Computed values

Compound, Symmetry, Case, Theory, Remark, Result
tetragonal PbZr₀.₅Ti₀.₅O₃(001) film (space group P4mm) between two short-circuited NbO₂-terminated SrNbO₃(001) electrodes, -, "17 cation planes, terminated by PbO, ordered alloy, cubic perovskite SrNbO₃ lattice-matched to the film, abrupt interfaces, single-domain polarization", r2SCAN+rVV10, "this method missed its lab check; sensitive to spin; carriers spilled into the film in r2SCAN+rVV10, so barriers and fields reflect a pinned band edge, not the interface; electrons in the film probably pin an interface's barrier; includes any change in the interface's bonding", change in electron barrier height on polarisation reversal (pointing away from the electrode minus towards it) 0.47 eV
interstitial H near the Ge(001)/Al₂O₃ interface, -, "0.0 Å into the amorphous Al2O3 from interface 2, the lower (001) face of Ge against Al2O3, bonded to 1 O at charge +1, bonded to 1 Ge at charge -1, Fermi level at the VBM of Ge, against H2 molecules", HISS, one site in one model; not checked against measurements, defect formation energy in charge state +1 -0.93 eV
"SiH₃Cl(ads) → SiH₃(ads) + Cl(ads) on MoSi₂(112) (tetragonal, Si termination, F precoverage 16.9 nm⁻²)", -, supercell area of 1.24 nm², harmonic transition-state theory on RPBE//rev-vdW-DF2, the layer has a lower arrangement that the search missed; the surface itself rearranges; may include a further rebuilding of the surface, "log10 of the probability of reaction per impinging gas molecule at 300 °C, provided the layer does not block it -38.6"
aminated (001) surface of monoclinic HfO₂ with 3.8 bridging NH₂ and 3.8 bridging OH groups per nm², -, "S atom (bonded to 2 H, and to Hf of the surface; donating an H bond to O) of intact adsorbed H2S, coverage 0.95 × 10¹⁴ cm⁻²", HSE06 ΔSCF on r2SCAN+rVV10 geometries, "its lab check passed, but had no case like this; the surface is metastable, as it has a lower form", binding energy E_b of the sulfur 2p3/2 level with respect to the vacuum level of the surface without adsorbates (calibrated to one measured line) 168.51 eV
(101)-oriented alpha-cristobalite SiO₂ with 4.9 Q3 Si-OH surface sites per nm², -, "band of the bend of OH bonded to Si (mixed with the Si-O stretch of OH bonded to Si; motion of the slab's own bonds; the 3rd highest in wavenumber of 3 such; 2 modes per cell) at the reacting site before the step Hf-O-H* + ZrCl4 → Hf-O-ZrCl3* + HCl (earlier: HfCl4 binds at O-H and loses Cl as HCl, then H2O replaces the grafted group's Cl with OH, releasing HCl (three times)), 1.6 nm² surface cell", r2SCAN+rVV10, such values missed their lab check in r2SCAN+rVV10, intensity-weighted band center in the harmonic approximation 886 cm^-1
reaction Cu(P(CH3)3)(Cp)* → Cu(cyclo[CCHCHCHCH])(P(CH3)3)* + H* on Al-terminated θ-CuAl2(001) precovered with 2.7 CH3CH(CH2)CH3 per nm², -, supercell area of 1.83 nm², optB88-vdW//rev-vdW-DF2, "the same calculation in rev-vdW-DF2 missed its lab check on clean surfaces' barriers; the surface itself rearranges; a bond is so stretched that an adsorbate may be little more than its pieces; the layer rearranges into a higher form than its reference, and a lower one may exist; the barrier may be far too high, as the path may not begin at the reactant's lowest pose; the search may have missed a lower arrangement of the layer", energy barrier for the surface reaction from the adsorbed initial state 0.91 eV
amorphous Ga₂O₃ (a-Ga₂O₃), -, "O atom (bonded to 3 Ga; 3.54 Å from the defect) at an O vacancy holding two H (charge +2; as one H on metal and a hydroxyl; the missing O was bonded to 3 Ga; nearest metals Ga at 1.9 Å, Ga at 2.3 Å, Ga at 2.5 Å, Ga at 2.7 Å and Ga at 2.9 Å)", LAK on r2SCAN geometries, such values missed their lab check; a learned potential made the glass, C_Q (e²qQ/h) of ¹⁷O 6.44 MHz
reaction Co(acac)3* → Co(CH3C(O)CHC(CH2)O)(acac)2* + H* on Co/Si-terminated CoSi(100) precovered with 1.3 acac per nm², -, "1.56 nm² cell, acac: acetylacetonate", rev-vdW-DF2, this method missed its lab check on clean surfaces' barriers; it binds differently on the clean surface, difference in gas-referenced transition-state energy between the covered and clean surfaces (covered − clean) 1.33 eV
Si-C bond oxidation of Si(OH)₂F-CH₂SiH₃ (cluster model for SiC or SiCO) by aqueous HO₂⁻, -, "3 additional explicit water molecules, 1 M etchant, stepwise oxidation", DLPNO-CCSD(T)/CBS//B3LYP-D4 plus ωB97M-V/SMD solvation, this method missed its lab check; the change with temperature is unreliable, decadic logarithm of the Eyring–Polanyi rate per bond in s⁻¹ at 80 °C with etchant at 1 mol dm⁻³ -2.4
"monoclinic β polymorph of Ga₂O₃ (C2/m) with O-site Se doping (site fraction 5.56%, dopant density 3.2×10²¹/cm³)", -, "neutral dopant array, 3 Ga nearest neighbours (1 tetrahedral), unrelaxed cell (undoped r2SCAN lattice), SOC off", HSE06 on r2SCAN geometries, not checked against measurements; the valence band edge is ill-defined, calculated mean energy of the third-lowest impurity band in the gap (above the valence band edge) 1.31 eV; calculated bottom of the third-lowest impurity band in the gap (above the valence band edge) 1.13 eV; calculated top of the third-lowest impurity band in the gap (above the valence band edge) 1.57 eV; filling of the third-lowest impurity band in the gap 100 %; share on Se of the third-lowest impurity band in the gap 42 %; share on Se's neighbors of the third-lowest impurity band in the gap 9 %
H-terminated Si(110) (one H per surface Si atom), -, "etch step (*Si)(*SiH)SiI2 → the surface without it + SiI2(g) (SiI2 leaving; once the site has reacted with 1 HI), cell area 1.25 nm²", transition-state theory on r2SCAN+rVV10, this method missed its lab check on barriers, base-10 logarithm of the rate constant k (s⁻¹) for crossing the activation barrier at 25 °C -6.5; base-10 logarithm of the rate constant k (s⁻¹) for crossing the activation barrier at 250 °C 2.3; base-10 logarithm of the rate constant k (s⁻¹) for crossing the activation barrier at 600 °C 7.0
Ta–O scission by 2 HF(aq) in the TaO(OH)₂-OTaO(OH)₂ cluster representing Ta₂O₅, -, "via initial addition of the incoming ligand to the metal, 1 M etchant as a preformed complex, 3 added explicit waters", r2SCAN-D4/SMD//B3LYP-D4, "this method missed its lab check; includes the metal's uptake of water; the metal may hold too few waters; forms with a further bridge, which can be much lower, were left out", "free-energy change from the separated reactants to the third intermediate at 25 °C (scissile bond intact, incoming non-water group coordinated to the metal) -146.1 kJ mol⁻¹"
ZrN (zirconium nitride), "Fm3̄m, cubic", "under equibiaxial tensile strain in the (100) plane, relaxed along the normal", r2SCAN meta-GGA, -, E_strain at 0.8% biaxial strain 2.8 meV per atom; E_strain at 2% biaxial strain 16.9 meV per atom; E_strain at 4% biaxial strain 63.1 meV per atom; E_strain at 6% biaxial strain 132.5 meV per atom; E_strain at 8% biaxial strain 219.3 meV per atom
an extra Pd atom in amorphous Ru50Zr50, -, "relaxed from the largest voids, mean over sites", r2SCAN meta-GGA, a learned potential made the glass, "Bader effective charge of Pd at the easiest hop's saddle, positive for electron loss -1.08 e; Bader atomic volume of Pd at the saddle point of the lowest-barrier jump 20.9 Å^3; Pd magmom at the transition state of the easiest hop 0 μB; nearest-neighbour distance of Pd at the saddle point of the lowest-barrier hop 2.56 Å"
pristine Mo(110) slab, -, "band of the antisymmetric deformation of CH3 bonded to Al and Mo (mixed with the antisymmetric deformation of CH3 bonded to Al; the higher in wavenumber of 2 such; one mode per cell) at the reacting site after the step AlMe3 → AlMe2* + Me*, 1.1 nm² surface cell", rev-vdW-DF2, not checked against measurements; the product may have lower forms, infrared intensity per cell for polarization perpendicular to the surface 1.1 km/mol
4H-CSi, -, "defect pair of substitutional magnesium on the silicon site and a carbon-on-silicon antisite defect, 4H polytype, charge -2, on the Si site with 4 C at 1.88 to 1.89 Å, atom: Mg with 4 C at 2.08 to 2.12 Å, part of the defect", PBEsol ΔSCF on r2SCAN geometries, "such values missed their lab check, which had only other elements; the frozen core may make Mg's shifts 10 to 20% too large", Mg 2p core-level binding energy shift relative to substitutional Mg on the Si site in charge state -2 0.03 eV